TaIrCoAl (space group R3m, #160), Zn-for-Al substitution, sublattice concentration 1/8 by r2SCAN meta-GGA => cell length a 4.323 Å, cell length c 10.60 Å, average distance from the impurity site to the 8 nearest atoms 2.669 Å, volumetric strain based on volume per atom -0.105 %
Mn2FeB2 (space group P4/mbm, #127) by r2SCAN meta-GGA => magnetic moment per atom 1.3 Bohr magnetons per atom
NbRuCo (space group P6_3/mmc, #194) by MACE-MPA-0 (machine-learned potential) (remark: without LO-TO splitting) => highest optical phonon frequency at Γ 225 cm^-1
Al2Co2Ni2CuAg (space group Cmmm, #65) by HSE06 hybrid DFT => theoretical bandgap 0.0 eV